fourth intermediate in the aqueous cleavage of the Si-O bond of SiF3-OAl(OH)2(H2O) (a cluster model of a silicate of Al) by HF with H3O⁺, 3 further explicit waters, etchant at 1 mol/L, its parts already together, associative path; at this point: adduct by ωB97M-V/SMD//B3LYP-D4 => Si-O Wiberg bond order (bond to the leaving group) 0.44, intrinsic atomic orbital charge on the central Si 1.97 e, intrinsic atomic orbital charge on the leaving O -0.85 e
third intermediate in the aqueous cleavage of the Si-O bond of SiF3-OZr(OH)3 (a cluster model of a silicate of Zr) by HF with H3O⁺, 3 further explicit waters, etchant at 1 mol/L, its parts already together, associative path; at this point: adduct by ωB97M-V/SMD//B3LYP-D4 => Si-O Wiberg bond order (bond to the leaving group) 0.49, intrinsic atomic orbital charge on the central Si 1.99 e, intrinsic atomic orbital charge on the leaving O -0.83 e
the intermediate in the aqueous cleavage of the Si-O bond of Si(OH)3-OSiH3 (a cluster model of SiO2) by acid hydrolysis with H3O⁺, 6 further explicit waters, etchant at 1 mol/L, associative path; at this point: adduct by ωB97M-V/SMD//B3LYP-D4 => Si-O Wiberg bond order (bond to the leaving group) 0.60, intrinsic atomic orbital charge on the central Si 1.88 e, intrinsic atomic orbital charge on the leaving O -1.04 e
third transition state in the aqueous cleavage of the Si-O bond of Si(OSiH3)(OH)2-OH (a cluster model of SiO2) by HF with H3PO4, 3 further explicit waters, etchant at 1 mol/L, its parts already together, associative path; at this point: Si-O breaks by ωB97M-V/SMD//B3LYP-D4 => Si-O Wiberg bond order (bond to the leaving group) 0.23, intrinsic atomic orbital charge on the central Si 1.95 e, intrinsic atomic orbital charge on the leaving O -0.74 e
third transition state in the aqueous cleavage of the Si-O bond of Si(OH)3-OAs(OH)2 (a cluster model of arsenic-doped oxide) by H2F3⁻, 3 further explicit waters, etchant at 1 mol/L, associative path; at this point: Si-O breaks and H transfer by ωB97M-V/SMD//B3LYP-D4 => Si-O Wiberg bond order (bond to the leaving group) 0.21, intrinsic atomic orbital charge on the central Si 1.94 e, intrinsic atomic orbital charge on the leaving O -0.80 e
third transition state in the aqueous cleavage of the Si-O bond of Si(OSiH₃)(OH)₂-OSiH₃ (a cluster model of SiO₂) by acid hydrolysis with H₃O⁺, 6 further explicit waters, etchant at 1 mol/L, associative path; at this point: Si-O breaks and H transfer by ωB97M-V/SMD//B3LYP-D4 => Si-O Wiberg bond order (bond to the leaving group) 0.34, intrinsic atomic orbital charge on the central Si 1.88 e, intrinsic atomic orbital charge on the leaving O -0.84 e
first intermediate in the aqueous cleavage of the Si-O bond of Si-OH at a corner of the cube Si8O12, whose other corners bear H (a cluster model of SiO2) by H3PO4, 3 further explicit waters, etchant at 1 mol/L, associative path; at this point: adduct by ωB97M-V/SMD//B3LYP-D4 => Si-O Wiberg bond order (bond to the leaving group) 0.70, intrinsic atomic orbital charge on the central Si 1.89 e, intrinsic atomic orbital charge on the leaving O -0.86 e
second TS in the aqueous Si-O bond-breaking reaction between HF and the Si(OH)₃-OSi(OH)₃ cluster model of SiO₂, 1 further explicit water, etchant at 1 mol/L, associative path; at this point: H transfer by ωB97M-V/SMD//B3LYP-D4 => Si-O Wiberg bond order (bond to the leaving group) 0.56, intrinsic atomic orbital charge on the central Si 1.93 e, intrinsic atomic orbital charge on the leaving O -1.05 e
the second intermediate in the aqueous cleavage of the Si-O bond of Si(OH)F2-OSiH3 (a cluster model of SiO2) by water, 4 further explicit waters, in pure water, associative path; at this point: adduct by ωB97M-V/SMD//B3LYP-D4 => Si-O Wiberg bond order (bond to the leaving group) 0.68, intrinsic atomic orbital charge on the central Si 1.95 e, intrinsic atomic orbital charge on the leaving O -1.03 e
the second transition state in the aqueous cleavage of the Si-O bond of Si(GeH3)3-OH (a cluster model of SiGe) by HF2⁻, 3 further explicit waters, etchant at 1 mol/L, associative path; at this point: Si-O breaks and H transfer by ωB97M-V/SMD//B3LYP-D4 => Si-O Wiberg bond order (bond to the leaving group) 0.37, intrinsic atomic orbital charge on the central Si 0.66 e, intrinsic atomic orbital charge on the leaving O -0.77 e
fourth transition state in the aqueous cleavage of the Si-O bond of SiF3-OHf(OH)3 (a cluster model of a silicate of Hf) by water, 3 further explicit waters, in pure water, associative path; at this point: H transfer by ωB97M-V/SMD//B3LYP-D4 => Si-O Wiberg bond order (bond to the leaving group) 0.45, intrinsic atomic orbital charge on the central Si 1.95 e, intrinsic atomic orbital charge on the leaving O -0.83 e
third transition state in the aqueous cleavage of the Si-O bond of SiF3-OSiH3 (a cluster model of SiO2) by acetic acid, 3 further explicit waters, etchant at 1 mol/L, associative path; at this point: 2 H transfers by ωB97M-V/SMD//B3LYP-D4 => Si-O Wiberg bond order (bond to the leaving group) 0.49, intrinsic atomic orbital charge on the central Si 1.94 e, intrinsic atomic orbital charge on the leaving O -0.90 e